First-principles data

MACE-MPA-0 (machine-learned potential) gives monoclinic Sr2Bi2O2Se3 (C2/m) a formation energy of -1.60 eV atom⁻¹.